Simulation summary

calcium magnesium pyrophosphate (P-1), fluorine substituting for oxygen, 2i position, fractional coordinates 0.37, 0.1, 0.66; hybrid DFT (HSE06); transition level above valence band (+1/-1): 4.70 eV; transition level below conduction band (+1/-1): 2.52 eV